First-principles data

With HSE06, we obtain for Ge substituting for Sb (6-fold site) in a sheet of Sb2Se3 (12.5% Ge) (remark: doubtful: the k-mesh, or the interpolation on it, may be too coarse) a net spin moment of the cell of 0.997 μB and a largest spin moment on one atom of 0.176 μB.

With r²SCAN+D4, we obtain for B substituting for Zn in Mg2CdZnO4 in Pmm2 (1 in 4) (remark: doubtful) a net spin moment of the cell of 0.402 μB and a largest spin moment on one atom of 0.022 μB.

Calculations on a neutral magnesium vacancy defect in spinel magnesium thioaluminate (28-atom supercell) with PBEsol (remark: doubtful: the moment doesn't fit the electron count, so bands are partly filled on this k-mesh) yield a net spin moment of the cell of 1.165 μB and a largest spin moment on one atom of 0.128 μB.

With r²SCAN, we obtain for antimony at the selenium position in YSeH in P6̄m2 (sublattice concentration 1/8) a net spin moment of the cell of 0.926 μB and a largest spin moment on one atom of 0.260 μB.

Calculations on a neutral zinc vacancy defect in ZnNi₃O₄ in R3̄m (32-atom supercell) with PBEsol (remark: doubtful: the moment doesn't fit the electron count, so bands are partly filled on this k-mesh) yield a net spin moment of the cell of 1.455 μB and a largest spin moment on one atom of 1.338 μB.

With LDA, we obtain for titanium at the zirconium position in ZrBr₃ (zirconium tribromide) in P6₃/mcm (with 25% titanium) (remark: doubtful) a net spin moment of the cell of 0.696 μB and a largest spin moment on one atom of 0.590 μB.

Calculations on Ag substituting for Zn in MgZnSe2 in R3m (1 in 7) with PBE (remark: doubtful) yield a net spin moment of the cell of 0.344 μB and a largest spin moment on one atom of 0.047 μB.

Calculations on Se substituting for Cl in fluorite-type SrCl2 in Fm-3m (6.25% Se) with PBE yield a net spin moment of the cell of 0.998 μB and a largest spin moment on one atom of 0.441 μB.

With PBEsol, we obtain for lead at the cobalt position in layered lithium cobalt oxide (sublattice concentration 1/7) (remark: doubtful) a net spin moment of the cell of 0.918 μB.

Calculations on a neutral aluminum vacancy defect (site 3 of 3) in Al₂O₃ (alumina) in R3̄ (40-atom supercell) with PBEsol yield a net spin moment of the cell of 3 μB and a largest spin moment on one atom of 0.426 μB.

With PBE, we obtain for vanadium at the tungsten position in SrWO₄ (strontium tungstate) in I4₁/amd (with 25% vanadium) a net spin moment of the cell of 1 μB and a largest spin moment on one atom of 0.207 μB.

With PBE, we obtain for nitrogen at the oxygen position (next to 1 Al, 1 Ga and 2 Sc) in Sc₂GaAlO₆ in Cm (sublattice concentration 1/24) a net spin moment of the cell of 1 μB and a largest spin moment on one atom of 0.708 μB.